We ran EV93 on a 2D sheet of RhGaSe3 and found that its electron affinity is 4.2 eV.
We ran HISS on the (100) tetragonal KMoPO5Cl surface (P4/nmm) (12.9 Å thick layer) and found that its ionization potential is 7.6 eV.
When a 2D sheet of hexagonal BiSeBr (P6_3mc) (1L) is calculated with HSE12 (remark: doubtful), the electron affinity is 4.8 eV.
When monoclinic Zn2GeSi2O8 (C2/m) is calculated with GGA-PBEsol, the electron effective mass is 0.36 m_e.
When the (010) monoclinic Ga3AlBAs5 surface (Cm) (3.9 Å thick layer) is calculated with r²SCAN, the surface energy is 0.6 J/m2.
When ThOs2 (Fd-3m) is calculated with HSE, the density of states within about 0.4 eV of the Fermi level is 0.674 states/eV per atom.
We ran r²SCAN on the (10-11) surface of TaZn3 (P63/mmc) (9.4 Å film) and found that its surface energy is 2.3 J/m2.
We ran r2SCAN+D3(BJ) on a 2D sheet of orthorhombic SiAs2 (layer count 3) and found that its ionization potential is 5.2 eV.
When hexagonal PtZn2Al (P6_3/mmc) is calculated with AM05, the density of states within about 0.4 eV of the Fermi level is 0.224 states/eV per atom.
When the (010) orthorhombic W3Ag surface (Immm) (8.8 Å thick layer) is calculated with optB88-vdW (remark: doubtful: it includes the strain energy of another functional's geometry), the surface energy is 2.5 J/m2.
We ran HSE on the (100) surface of BaTeSe (Imm2) (8.7 Å film) (remark: doubtful: it includes the strain energy of another functional's geometry) and found that its surface energy is 0.4 J/m2.
We ran r²SCAN on Hg_Cd (site 2 of 2) in tetragonal BeCd3S4 (I-42m) (1 of 12 replaced) and found that its lattice constant a is 5.636 Å, its lattice constant c is 11.12 Å, its mean distance from the doped site to its 4 nearest neighbours is 2.556 Å and its change in volume per atom is 0.147 %.